- MgZnS2 [P-4m2], holes: r2SCAN + SOC thermopower at 300 K for a doping level of 1e+18 cm⁻³ 634 uV/K, thermopower at 300 K for a doping level of 1e+19 cm⁻³ 437 uV/K, thermopower at 300 K for a doping level of 1e+20 cm⁻³ 249 uV/K, thermopower at 300 K for a doping level of 1e+21 cm⁻³ 97 uV/K
- TiSiO4 [F-43m], holes: HSE06 + SOC thermopower at 300 K for a doping level of 1e+18 cm⁻³ 758 uV/K, thermopower at 300 K for a doping level of 1e+19 cm⁻³ 559 uV/K, thermopower at 300 K for a doping level of 1e+20 cm⁻³ 361 uV/K, thermopower at 300 K for a doping level of 1e+21 cm⁻³ 163 uV/K
- BaP10 [Cmc21], holes: HSE06 + SOC thermopower at 300 K for a doping level of 1e+18 cm⁻³ 573 uV/K, thermopower at 300 K for a doping level of 1e+19 cm⁻³ 377 uV/K, thermopower at 300 K for a doping level of 1e+20 cm⁻³ 194 uV/K, thermopower at 300 K for a doping level of 1e+21 cm⁻³ 46 uV/K
- ScNbCo2Bi2 [Pmn21], electrons: HSE06 + SOC thermopower at 300 K for a doping level of 1e+18 cm⁻³ -612 uV/K, thermopower at 300 K for a doping level of 1e+19 cm⁻³ -416 uV/K, thermopower at 300 K for a doping level of 1e+20 cm⁻³ -228 uV/K, thermopower at 300 K for a doping level of 1e+21 cm⁻³ -75 uV/K
- Ag2BeSnTe4 [I-42m], electrons: r2SCAN + SOC (remark: The undoped crystal's own electrons and holes change the coefficient by 10 μV/K or more up to 10²⁰ per cm³ at 300 K, up to 10²⁰ at 600 K and up to 10²⁰ at 900 K, and the second set's often at heavier doping and lower temperature too. Those values hang on the overlap, and on giving electrons and holes the same relaxation time. r2SCAN can close a real gap) thermopower at 300 K for a doping level of 1e+18 cm⁻³ -3 uV/K, thermopower at 300 K for a doping level of 1e+19 cm⁻³ -7 uV/K, thermopower at 300 K for a doping level of 1e+20 cm⁻³ -41 uV/K, thermopower at 300 K for a doping level of 1e+21 cm⁻³ -30 uV/K
- Rb2Cr2O7 [C2/c], electrons: HSE06 + SOC (remark: The electrons are so heavy that they may hop rather than move in bands, which the calculation assumes) thermopower at 300 K for a doping level of 1e+18 cm⁻³ -780 uV/K, thermopower at 300 K for a doping level of 1e+19 cm⁻³ -582 uV/K, thermopower at 300 K for a doping level of 1e+20 cm⁻³ -383 uV/K, thermopower at 300 K for a doping level of 1e+21 cm⁻³ -184 uV/K
- CuGaOS [P21/c], holes: r2SCAN + SOC (remark: The undoped crystal's own electrons and holes change the coefficient by 10 μV/K or more up to 10¹⁹ per cm³ at 600 K and up to 10²⁰ at 900 K, and the second set's often at heavier doping and lower temperature too. Those values, of which some even have their sign reversed, hang on the gap, and on giving electrons and holes the same relaxation time. r2SCAN usually makes a gap too narrow. HSE06 gives these bands a gap of 1.33 eV) thermopower at 300 K for a doping level of 1e+18 cm⁻³ 693 uV/K, thermopower at 300 K for a doping level of 1e+19 cm⁻³ 496 uV/K, thermopower at 300 K for a doping level of 1e+20 cm⁻³ 302 uV/K, thermopower at 300 K for a doping level of 1e+21 cm⁻³ 123 uV/K
- In6MoO12 [R-3], electrons: HSE06 + SOC thermopower at 300 K for a doping level of 1e+18 cm⁻³ -721 uV/K, thermopower at 300 K for a doping level of 1e+19 cm⁻³ -523 uV/K, thermopower at 300 K for a doping level of 1e+20 cm⁻³ -326 uV/K, thermopower at 300 K for a doping level of 1e+21 cm⁻³ -139 uV/K
- Ba3In2O5F2 [I4/mmm], holes: r2SCAN + SOC thermopower at 300 K for a doping level of 1e+18 cm⁻³ 570 uV/K, thermopower at 300 K for a doping level of 1e+19 cm⁻³ 371 uV/K, thermopower at 300 K for a doping level of 1e+20 cm⁻³ 174 uV/K, thermopower at 300 K for a doping level of 1e+21 cm⁻³ 28 uV/K
- LiErGe [P-62m], holes: r2SCAN + SOC (remark: The undoped crystal's own electrons and holes change the coefficient by 10 μV/K or more up to 10²⁰ per cm³ at 300 K, up to 10²⁰ at 600 K and up to 10²¹ at 900 K, and the second set's often at heavier doping and lower temperature too. Those values, of which some even have their sign reversed, hang on the overlap, and on giving electrons and holes the same relaxation time. r2SCAN can close a real gap. In the DFT code and without spin-orbit coupling, HSE06 gives these bands no gap) thermopower at 300 K for a doping level of 1e+18 cm⁻³ -34 uV/K, thermopower at 300 K for a doping level of 1e+19 cm⁻³ -31 uV/K, thermopower at 300 K for a doping level of 1e+20 cm⁻³ 12 uV/K, thermopower at 300 K for a doping level of 1e+21 cm⁻³ 26 uV/K
- In2SiTe [I-42d], electrons: HSE06 + SOC thermopower at 300 K for a doping level of 1e+18 cm⁻³ -167 uV/K, thermopower at 300 K for a doping level of 1e+19 cm⁻³ -55 uV/K, thermopower at 300 K for a doping level of 1e+20 cm⁻³ -81 uV/K
- CaAgAs [P-62m], holes: r2SCAN + SOC (remark: The undoped crystal's own electrons and holes change the coefficient by 10 μV/K or more up to 10¹⁸ per cm³ at 300 K, up to 10¹⁹ at 600 K and up to 10¹⁹ at 900 K, and the second set's often at heavier doping and lower temperature too. Those values hang on the gap, and on giving electrons and holes the same relaxation time. r2SCAN usually makes a gap too narrow. HSE06 gives these bands a gap of 0.07 eV) thermopower at 300 K for a doping level of 1e+18 cm⁻³ 98 uV/K, thermopower at 300 K for a doping level of 1e+19 cm⁻³ 119 uV/K, thermopower at 300 K for a doping level of 1e+20 cm⁻³ 34 uV/K
- Sc3O3(PO4) [R3m], electrons: HSE06 + SOC thermopower at 300 K for a doping level of 1e+18 cm⁻³ -755 uV/K, thermopower at 300 K for a doping level of 1e+19 cm⁻³ -557 uV/K, thermopower at 300 K for a doping level of 1e+20 cm⁻³ -358 uV/K, thermopower at 300 K for a doping level of 1e+21 cm⁻³ -157 uV/K
- chalcopyrite Ga2AsP [I-42d], holes: HSE06 + SOC thermopower at 300 K for a doping level of 1e+18 cm⁻³ 455 uV/K, thermopower at 300 K for a doping level of 1e+19 cm⁻³ 264 uV/K, thermopower at 300 K for a doping level of 1e+20 cm⁻³ 115 uV/K, thermopower at 300 K for a doping level of 1e+21 cm⁻³ 40 uV/K
- Sb2Se3 [Fdd2], electrons: HSE06 + SOC thermopower at 300 K for a doping level of 1e+18 cm⁻³ -306 uV/K, thermopower at 300 K for a doping level of 1e+19 cm⁻³ -137 uV/K, thermopower at 300 K for a doping level of 1e+20 cm⁻³ -82 uV/K, thermopower at 300 K for a doping level of 1e+21 cm⁻³ -32 uV/K
- Sr2Bi [I4/mmm], electrons: HSE06 + SOC thermopower at 300 K for a doping level of 1e+18 cm⁻³ 4 uV/K, thermopower at 300 K for a doping level of 1e+19 cm⁻³ 1 uV/K, thermopower at 300 K for a doping level of 1e+20 cm⁻³ -29 uV/K, thermopower at 300 K for a doping level of 1e+21 cm⁻³ -25 uV/K
- cubic BAs [F-43m], electrons: HSE06 + SOC thermopower at 300 K for a doping level of 1e+18 cm⁻³ -513 uV/K, thermopower at 300 K for a doping level of 1e+19 cm⁻³ -316 uV/K, thermopower at 300 K for a doping level of 1e+20 cm⁻³ -138 uV/K, thermopower at 300 K for a doping level of 1e+21 cm⁻³ -37 uV/K
- Ca3La4O9 [R3], electrons: r2SCAN + SOC thermopower at 300 K for a doping level of 1e+18 cm⁻³ -446 uV/K, thermopower at 300 K for a doping level of 1e+19 cm⁻³ -253 uV/K, thermopower at 300 K for a doping level of 1e+20 cm⁻³ -92 uV/K, thermopower at 300 K for a doping level of 1e+21 cm⁻³ -8 uV/K
- La3Zn3Ge2SbO14 [P321], holes: HSE06 + SOC (remark: The holes are so heavy that they may hop rather than move in bands, which the calculation assumes) thermopower at 300 K for a doping level of 1e+18 cm⁻³ 776 uV/K, thermopower at 300 K for a doping level of 1e+19 cm⁻³ 578 uV/K, thermopower at 300 K for a doping level of 1e+20 cm⁻³ 380 uV/K, thermopower at 300 K for a doping level of 1e+21 cm⁻³ 183 uV/K
- K2NaGaAs2 [Ibam], electrons: HSE06 + SOC thermopower at 300 K for a doping level of 1e+18 cm⁻³ -258 uV/K, thermopower at 300 K for a doping level of 1e+19 cm⁻³ -100 uV/K, thermopower at 300 K for a doping level of 1e+20 cm⁻³ -86 uV/K, thermopower at 300 K for a doping level of 1e+21 cm⁻³ -71 uV/K
- monoclinic ZrO2 [P21/c], electrons: HSE06 + SOC thermopower at 300 K for a doping level of 1e+18 cm⁻³ -602 uV/K, thermopower at 300 K for a doping level of 1e+19 cm⁻³ -404 uV/K, thermopower at 300 K for a doping level of 1e+20 cm⁻³ -213 uV/K, thermopower at 300 K for a doping level of 1e+21 cm⁻³ -68 uV/K
- La4N2Te2Se [C2/m], holes: HSE06 + SOC thermopower at 300 K for a doping level of 1e+18 cm⁻³ 456 uV/K, thermopower at 300 K for a doping level of 1e+19 cm⁻³ 266 uV/K, thermopower at 300 K for a doping level of 1e+20 cm⁻³ 119 uV/K, thermopower at 300 K for a doping level of 1e+21 cm⁻³ 39 uV/K
- Ti7Sn3O20 [Cmmm], electrons: HSE06 + SOC thermopower at 300 K for a doping level of 1e+18 cm⁻³ -520 uV/K, thermopower at 300 K for a doping level of 1e+19 cm⁻³ -324 uV/K, thermopower at 300 K for a doping level of 1e+20 cm⁻³ -146 uV/K, thermopower at 300 K for a doping level of 1e+21 cm⁻³ -30 uV/K
- ZnO [P63mc], electrons: HSE06 + SOC thermopower at 300 K for a doping level of 1e+18 cm⁻³ -314 uV/K, thermopower at 300 K for a doping level of 1e+19 cm⁻³ -137 uV/K, thermopower at 300 K for a doping level of 1e+20 cm⁻³ -35 uV/K
- Ca3Te2S [P-3m1], holes: r2SCAN + SOC thermopower at 300 K for a doping level of 1e+18 cm⁻³ 388 uV/K, thermopower at 300 K for a doping level of 1e+19 cm⁻³ 201 uV/K, thermopower at 300 K for a doping level of 1e+20 cm⁻³ 70 uV/K, thermopower at 300 K for a doping level of 1e+21 cm⁻³ 25 uV/K
- SmMgTl [P-62m], holes: DFT-HSE06 thermopower at 300 K for a doping level of 1e+18 cm⁻³ -13 uV/K, thermopower at 300 K for a doping level of 1e+19 cm⁻³ -13 uV/K, thermopower at 300 K for a doping level of 1e+20 cm⁻³ -13 uV/K, thermopower at 300 K for a doping level of 1e+21 cm⁻³ 29 uV/K
- Bi2Sn5S8 [P-3m1], electrons: HSE06 + SOC thermopower at 300 K for a doping level of 1e+18 cm⁻³ 71 uV/K, thermopower at 300 K for a doping level of 1e+19 cm⁻³ 62 uV/K, thermopower at 300 K for a doping level of 1e+20 cm⁻³ -63 uV/K, thermopower at 300 K for a doping level of 1e+21 cm⁻³ -20 uV/K
- RbErS2 [R-3m], electrons: DFT-HSE06 thermopower at 300 K for a doping level of 1e+18 cm⁻³ -525 uV/K, thermopower at 300 K for a doping level of 1e+19 cm⁻³ -328 uV/K, thermopower at 300 K for a doping level of 1e+20 cm⁻³ -147 uV/K, thermopower at 300 K for a doping level of 1e+21 cm⁻³ -40 uV/K
- InSbS3 [Pnma], electrons: HSE06 + SOC thermopower at 300 K for a doping level of 1e+18 cm⁻³ -467 uV/K, thermopower at 300 K for a doping level of 1e+19 cm⁻³ -271 uV/K, thermopower at 300 K for a doping level of 1e+20 cm⁻³ -98 uV/K, thermopower at 300 K for a doping level of 1e+21 cm⁻³ -20 uV/K
- Ag2MgGeS4 [I-4], holes: HSE06 + SOC thermopower at 300 K for a doping level of 1e+18 cm⁻³ 701 uV/K, thermopower at 300 K for a doping level of 1e+19 cm⁻³ 503 uV/K, thermopower at 300 K for a doping level of 1e+20 cm⁻³ 313 uV/K, thermopower at 300 K for a doping level of 1e+21 cm⁻³ 143 uV/K
- orthorhombic PbBr2, electrons: HSE06 + SOC thermopower at 300 K for a doping level of 1e+18 cm⁻³ -694 uV/K, thermopower at 300 K for a doping level of 1e+19 cm⁻³ -496 uV/K, thermopower at 300 K for a doping level of 1e+20 cm⁻³ -298 uV/K, thermopower at 300 K for a doping level of 1e+21 cm⁻³ -109 uV/K
- Ca4In2N [I41/amd], holes: HSE06 + SOC thermopower at 300 K for a doping level of 1e+18 cm⁻³ 6 uV/K, thermopower at 300 K for a doping level of 1e+19 cm⁻³ 6 uV/K, thermopower at 300 K for a doping level of 1e+20 cm⁻³ 6 uV/K, thermopower at 300 K for a doping level of 1e+21 cm⁻³ 10 uV/K